With scalar-relativistic r2SCAN, we obtain for an isolated neutral Zr–Tc atom pair (lowest-energy state found, classical scattering from the repulsive branch, as a function of c.m. collision energy) (remark: not checked against measurements) a momentum-transfer cross section (at 100 eV) of 4.38 Å², a momentum-transfer cross section (at 300 eV) of 2.97 Å², a momentum-transfer cross section (at 1000 eV) of 1.72 Å² and a momentum-transfer cross section (at 3000 eV) of 0.903 Å². Calculations on an isolated neutral Ne–Os atom pair (lowest-energy state found, classical scattering from the repulsive branch, as a function of c.m. collision energy) with scalar-relativistic Hartree-Fock (remark: not checked against measurements) yield a momentum-transfer cross section (at 100 eV) of 3.40 Å², a momentum-transfer cross section (at 300 eV) of 2.01 Å², a momentum-transfer cross section (at 1000 eV) of 1.05 Å² and a momentum-transfer cross section (at 3000 eV) of 0.526 Å².